Simulation summary

1. MoO8V2 (space group Cmm2), -0.75% [100] uniaxial strain: DD-r2SCANH theoretical minimum direct band gap 2.811 eV